Calculated properties

When a (100) slab of Hf<sub>2</sub>TiN [Immm] (11.3 Å film) is calculated with PBEsol, the density of states within about 0.2 eV of the Fermi level is 0.883 states/eV per atom. When Co<sub>2</sub>NiCu [R3m] is calculated with PBEsol, the density of states within about 0.2 eV of the Fermi level is 0.873 states/eV per atom, the mean Fermi velocity is 3.269 10⁵ m/s, the spin polarisation near the Fermi level is -59.58 %, the shear modulus (Hill average) is 99.86 GPa, the Young's modulus (Hill average) is 259.7 GPa and the elastic constant C11 is 392.8 GPa.